First-principles data

Task: estimate the r2SCAN meta-GGA result for the Σ5 (210)[001] symmetric tilt coincidence-site-lattice boundary in CsCl-type NiAl with Si occupying the Ni site (solute swapped for a Ni atom 2.7 Å from the plane of the boundary, one per 0.73 nm² of boundary area) (remark: not checked against measurements).
Answer: segregation energy from a substitutional site in bulk NiAl (negative if bound) -0.60 eV

Q: What does r2SCAN meta-GGA give for Cu substituting for Al at the coincidence interface of NiAl(110) with O-terminated α-quartz SiO2(0001) (substituting for Al 3.3 Å from the interface plane, one solute atom per 1.74 nm², matched at 15:8 surface cells, rotated by 30°, SiO2 strained by 2.9% and 0.8%) (remark: not checked against measurements; an idealized interface, with no sites tried inside the SiO2; the partner has distorted)?
A: The segregation energy from a substitutional site in bulk NiAl (negative if bound) is -0.03 eV.

Task: estimate the DFT (PBEsol) result for S substituting for Al at the metastable form of the coincidence interface of NiAl(110) with N-terminated wurtzite AlN(000-1) (area per solute 0.93 nm², supercell with 8:11 surface cells, rotation angle 12.4°, in-plane strains in AlN of 3.7% and -2.7%) (remark: not checked against measurements; an idealized interface, with no sites tried inside the AlN; the clean interface may be only metastable).
Answer: segregation energy from a substitutional site in bulk NiAl (negative if bound) (most stable site) -1.56 eV

Task: estimate the rev-vdW-DF2 result for S substituting for Ni at the coincidence interface of NiAl(110) with two sheets of graphene (one solute atom per 1.04 nm², matched at 9:20 surface cells, rotated by 30°, graphene strained by 0.8% and -1.2%) (remark: not checked against measurements; an idealized interface, with no sites tried inside the graphene; the solute relaxes over 1 Å off that site).
Answer: segregation energy from a substitutional site in bulk NiAl (negative if bound) (most stable site) -2.68 eV

Q: What does DFT (PBEsol) give for Cl substituting for Ni at the coincidence interface of NiAl(110) with bcc Ta(110) (one solute atom per 0.70 nm², matched at 2:3 surface cells, rotated by 0°, Ta strained by 0.1% and 0.1%) (remark: not checked against measurements; an idealized interface, with no sites tried inside the Ta; the solute relaxes over 1 Å off that site)?
A: The segregation energy from a substitutional site in bulk NiAl (negative if bound) (most stable site) is -1.68 eV.

Task: estimate the r2SCAN meta-GGA result for substitutional S on the Ni site at the NiAl(110)/Ru(0001) coincidence interface (0.93 nm² of interface per solute atom, supercell with 8:15 surface cells, rotation angle 30°, in-plane strains in Ru of -0.2% and -2.2%) (remark: not checked against measurements; an idealized interface, with no sites tried inside the Ru; the solute relaxes over 1 Å off that site).
Answer: segregation energy from a substitutional site in bulk NiAl (negative if bound) (most stable site) -1.94 eV

Q: What does r2SCAN meta-GGA give for S substituting for Al at the coincidence interface of NiAl(110) with Ta-terminated WC-type TaN(0001) (substituting on the most open Al site, one solute atom per 1.51 nm², matched at 13:20 surface cells, rotated by 16.1°, TaN strained by 1.5% and -0.6%) (remark: not checked against measurements; an idealized interface, with no sites tried inside the TaN)?
A: The segregation energy from a substitutional site in bulk NiAl (negative if bound) is -1.69 eV.

Q: What does r2SCAN meta-GGA give for Si substituting for Al at the coincidence interface of NiAl(110) with Si-terminated 3C-SiC(111) (substituting at the most open Al lattice site, areal density one solute per 1.16 nm², 10:14 cell matching, rotation angle 10.9°, SiC in-plane strains of 1.4% and -0.6%) (remark: not checked against measurements; an idealized interface, with no sites tried inside the SiC)?
A: The segregation energy from a substitutional site in bulk NiAl (negative if bound) is -0.49 eV.